Simulation summary

SrCl2·2H2O (C2/c), electrons / HSE06 + spin-orbit coupling / S (300 K, doping 1e+18 cm⁻³): -375 uV/K / S (300 K, doping 1e+19 cm⁻³): -187 uV/K / S (300 K, doping 1e+20 cm⁻³): -56 uV/K
HgCdTe₂ (Cm) / r²SCAN+rVV10 and r²SCAN / 11 component of the elastic stiffness tensor in Voigt notation: 68.3 GPa / 12 component of the elastic stiffness tensor in Voigt notation: 28.6 GPa / 13 component of the elastic stiffness tensor in Voigt notation: 32.7 GPa / 22 component of the elastic stiffness tensor in Voigt notation: 65.3 GPa / 23 component of the elastic stiffness tensor in Voigt notation: 35.9 GPa / 33 component of the elastic stiffness tensor in Voigt notation: 60.4 GPa